Simulation summary

We ran mTASK on Ga3In2P5 (space group Cm, No. 8) ([010] axis strained uniaxially by +1.2%) and found that its calculated band gap is 2.35 eV. In the lab, Ga0.6In0.4P (alloy, F-43m) shows an optical gap of 1.85 eV (continuous film 3-3.5 nm thick on GaP(111), ion-implanted and annealed, light absorption edge extrapolation).

We ran HSE on Cu4AuSn (space group C2) and found that its volume is 14.6 Å³ per atom.

When Y3PBi2 (space group P-3m1, No. 164) is calculated with MS0, the density of states within about 0.2 eV of the Fermi level is 0.176 states/eV per atom.

We ran SevenNet-0 (machine-learned potential) on Ni3Co2W2 (space group Cmmm, No. 65) (remark: without LO-TO splitting) and found that its highest zone-center phonon frequency is 323 cm⁻¹.

We ran PET-OMat-S (machine-learned potential) on AlNiFeTi (space group F-43m, No. 216) and found that its formation energy is -0.52 eV per atom.

When LuGaO3 (space group C2/m) is calculated with GGA-PBEsol, the volume is 12.0 Å³ per atom.

We ran HSE06+BSE on CaSiF6 (space group R-3, No. 148) ([0001] axis strained uniaxially by -2%) and found that its binding energy of the lowest direct exciton is 2.209 eV, its reflectance at 589 nm is 2.951 %, its refractive index at 589 nm is 1.415, its refractive index at 193 nm is 1.579 and its extinction coefficient at 193 nm is 0.000.

When Co2BC3 (space group Fmmm, No. 69) is calculated with r²SCAN (remark: doubtful), the spin polarisation near the Fermi level is -58.40 % and the largest spin moment on one atom is 1.359 μB.

When rutile WO2 (space group P42/mnm) (at 4.5 GPa) is calculated with N12-SX, the calculated band gap is 0.00 eV.

We ran r2SCAN-L on Ni7Fe2 (space group P-62m, No. 189) ((10-10) in-plane biaxial strain of +2.4%) and found that its net magnetic moment is 1.11 μB per atom.

When Na2CN2 (space group C2/m) (+2% biaxial strain in the (001) plane) is calculated with PET-OMat-S (machine-learned potential), the energy relative to the unstrained cell is 2.422 meV/atom and the mean in-plane stress, positive in tension is 1.386 GPa.

When FeCs2F5 (space group P4/mmm, No. 123) is calculated with GGA-PBEsol, the shear modulus (Hill average) is 13.08 GPa, the Young's modulus (Hill average) is 33.19 GPa, the highest zone-centre vibration of the computed cell is 493.2 cm⁻¹, the largest spin moment on one atom is 3.963 μB, the Poisson's ratio (Hill average) is 0.269 and the longitudinal speed of sound in a polycrystal is 3.195 km/s.